Calculated properties

* H4O6P2Sr in P-1, No. 2: r²SCAN+rVV10 square root of the per-axis mean-square displacement (MSD) of Sr at 298 K 0.104 Å, square root of the per-axis mean-square displacement (MSD) of H at 298 K 0.177 Å, square root of the per-axis mean-square displacement (MSD) of P at 298 K 0.105 Å, square root of the per-axis mean-square displacement (MSD) of O at 298 K 0.133 Å
* half-Heusler RuSbTa, at 600 K: r2SCAN median heat-carrier MFP 26 nm, median phonon group velocity (heat-carrying modes) 2.5 km/s, median τph (heat carriers) 9.5 ps
* yttrium oxycyanamide (Y2O2(CN2)) in P-3m1, No. 164, at 300 K: r2SCAN frequency ω at which the normalized cumulative κL reaches 50% 100 1/cm, frequency ω at which the normalized cumulative κL reaches 90% 192 1/cm
* Ca2VN3 in C2/c, at 300 K: r2SCAN a-axis lattice thermal conductivity of a single 100 nm grain 2.9 W/(m·K), lattice thermal conductivity along the b axis within a single 100 nm grain 2.6 W/(m·K), c-axis lattice thermal conductivity of a single 100 nm grain 2.7 W/(m·K)
* CHo2N2O2 in P-3m1, No. 164, CB electrons: HSE06 maximum power factor divided by relaxation time at room temperature 3.7 ×10¹⁰ W/(m K² s), maximum power factor divided by relaxation time at 600 K 10 ×10¹⁰ W/(m K² s), maximum power factor divided by relaxation time at 900 K 22 ×10¹⁰ W/(m K² s)
* HoTe3 in Cmcm: r2SCAN ρ(300 K) 30.0 μΩ-cm
* LiNi2P3O10 in P21/m: r²SCAN+U mean on-site interatomic force constant (IFC) for Li 48 N/m, mean on-site interatomic force constant (IFC) for Ni 185 N/m, mean on-site interatomic force constant (IFC) for P 1018 N/m, mean on-site interatomic force constant (IFC) for O 378 N/m
* ErPtSb in F-43m, No. 216, p-type transport: r²SCAN+SOC (remark: The undoped crystal's own electrons and holes change the coefficient by 10 μV/K or more up to 10¹⁸ per cm³ at 300 K, up to 10¹⁹ at 600 K and up to 10¹⁹ at 900 K, and the second set's often at heavier doping and lower temperature too. Those values hang on the gap, and on giving electrons and holes the same relaxation time. In the DFT code and without spin-orbit coupling, HSE06 gives these bands a gap of 0.67 eV) maximum PF/τ at 600 K with a Seebeck coefficient of at least 100 μV/K in magnitude 11 ×10¹⁰ W/(m K² s), maximum PF/τ at 900 K with a Seebeck coefficient of at least 100 μV/K in magnitude 22 ×10¹⁰ W/(m K² s)
* cubic double perovskite Ba2BiO6Ta, CB electrons: r²SCAN+SOC maximum power factor divided by relaxation time at room temperature 13 ×10¹⁰ W/(m K² s), maximum power factor divided by relaxation time at 600 K 36 ×10¹⁰ W/(m K² s), maximum power factor divided by relaxation time at 900 K 55 ×10¹⁰ W/(m K² s)
* FeSSe in Pmn21, No. 31: r2SCAN average phonon frequency of the Fe atoms 274 1/cm, average phonon frequency of the Se atoms 207 1/cm, average phonon frequency of the S atoms 323 1/cm
* pectolite (Ca2HNaO9Si3), CB electrons: r²SCAN+SOC absolute Seebeck coefficient S(T = 900 K) at doping level N = 1e+18 cm⁻³ -542 uV/K, absolute Seebeck coefficient S(T = 900 K) at doping level N = 1e+19 cm⁻³ -346 uV/K, absolute Seebeck coefficient S(T = 900 K) at doping level N = 1e+20 cm⁻³ -163 uV/K
* AgBHg2S4 in Pmn21, No. 31: r2SCAN (remark: without LO-TO splitting) highest optical phonon frequency at Γ 624 1/cm
* S3SnTi in Pnma, No. 62, CB electrons: HSE06+SOC absolute Seebeck coefficient S(T = 900 K) at doping level N = 1e+18 cm⁻³ -75 uV/K, absolute Seebeck coefficient S(T = 900 K) at doping level N = 1e+19 cm⁻³ -500 uV/K, absolute Seebeck coefficient S(T = 900 K) at doping level N = 1e+20 cm⁻³ -348 uV/K, absolute Seebeck coefficient S(T = 900 K) at doping level N = 1e+21 cm⁻³ -164 uV/K
* AgBiF4 in P4/mmm, No. 123, CB electrons: HSE06+SOC absolute Seebeck coefficient S(T = 900 K) at doping level N = 1e+18 cm⁻³ -569 uV/K, absolute Seebeck coefficient S(T = 900 K) at doping level N = 1e+19 cm⁻³ -372 uV/K, absolute Seebeck coefficient S(T = 900 K) at doping level N = 1e+20 cm⁻³ -185 uV/K
* Ag6F12Sb in R-3, No. 148: r2SCAN (remark: may be too low, without LO-TO splitting) phonon cutoff frequency 623 1/cm
* As2CaMg2 in P-3m1, No. 164, at 300 K: r2SCAN a-axis lattice thermal conductivity of a single 100 nm grain 5.2 W/(m·K), lattice thermal conductivity along the b axis within a single 100 nm grain 5.2 W/(m·K), c-axis lattice thermal conductivity of a single 100 nm grain 3.9 W/(m·K)